Calculations on a (010)-oriented surface of monoclinic W2Hf2N5 [C2/m] (8.5 Å film) with GGA-PBEsol yield a workfunction of 3.11 eV. With PBE+D4, we obtain for an ultrathin sheet of orthorhombic BO2N [Pmm2] (3 layers) (remark: doubtful) a workfunction of 7.56 eV. With HSE06, we obtain for neutral V_Sc (next to 3 Se and 3 Te) in a sheet of Sc3BiSe2Te3S (20-atom cell) (remark: doubtful) a workfunction of 6.33 eV. Calculations on neutral V_S (next to 3 Hf) in a sheet of ZrHf2S6 (27-atom cell) with LDA yield a workfunction of 5.26 eV. With GGA-PBE, we obtain for the (10-10) surface of WN [P63mc] (10.0 Å film) a workfunction of 4.82 eV. Experiment gives WN (phase not stated) a work function of 5 eV (capacitor top electrode material). With PW91, we obtain for a (11-20)-oriented surface of trigonal VTaC [P3m1] (4.5 Å film) a workfunction of 3.75 eV. With r²SCAN, we obtain for a (001)-oriented surface of cubic cobalt diselenide (8.8 Å film) (remark: doubtful) a workfunction of 4.70 eV. With GGA-PBEsol, we obtain for the (100) surface of ZrTaIr2Si2 [Pmn21] (7.7 Å film) a workfunction of 4.62 eV. Calculations on a (11-20) film of NbB2 (about 9 Å thick, with W for the outermost Nb) with GGA-PBE yield a workfunction of 5.38 eV. Calculations on an ultrathin sheet of trigonal BiNbCl [P3m1] (4 layers) with rev-vdW-DF2 yield a workfunction of 4.07 eV. Calculations on a (010)-oriented surface of orthorhombic CrVAs2 [Pmc21] (18.5 Å film) with WC yield a workfunction of 3.51 eV. With r²SCAN, we obtain for a (111)-oriented surface of α-aluminium (21.0 Å film) a workfunction of 4.05 eV. Experiment gives it a work function of 4.23 eV (single crystal, (111) face, photoelectric threshold). With GGA-PBE, we obtain for a (100)-oriented surface of tetragonal NbSiAs [P4/nmm] (10.4 Å film) a workfunction of 4.29 eV. Calculations on a (001)-oriented surface of C49 titanium disilicide (8.9 Å film) with r2SCAN+rVV10 yield a workfunction of 4.61 eV. Experiment gives TiSi2 (Fddd) a work function of 3.95 eV. With GGA-PBEsol, we obtain for a (11-20)-oriented surface of hexagonal beryllium (Be) [P63/mmc] (6.8 Å film) a workfunction of 4.08 eV. Experimentally, Be (P63/mmc) has a work function of 5 eV (photoelectric effect). Calculations on the (110) surface of FeCo [Pm-3m] (5.9 Å film) with GGA-PBEsol yield a workfunction of 4.96 eV. Calculations on a (100)-oriented surface of orthorhombic PdTiSi2 [Pmn21] (7.8 Å film) with LDA yield a workfunction of 4.67 eV. With rSCAN, we obtain for the (100) surface of BaNiS2 [P4/nmm] (4.3 Å film) a workfunction of 4.08 eV. Calculations on a (11-20)-oriented surface of rhombohedral ordered Ge0.5Si2.5C [R3m] (8.2 Å film) with GGA-PBEsol yield a workfunction of 4.64 eV. With GGA-PBEsol, we obtain for the (11-20) surface of TaNbC2 [P-6m2] (7.6 Å film) a workfunction of 3.88 eV. Calculations on a (110) surface slab of CdPtY (about 8 Å thick) with optB88-vdW yield a workfunction of 3.56 eV. With LDA, we obtain for the (11-20) surface of CuCrSe2 [R3m] (5.5 Å film) a workfunction of 5.05 eV. Calculations on a (010)-oriented surface of orthorhombic W2TaTi [Cmm2] (4.6 Å film) with GGA-PBE yield a workfunction of 4.60 eV. With r²SCAN, we obtain for the (001) surface of ZrTiSi4 [P2/c] (6.4 Å film) a workfunction of 4.20 eV.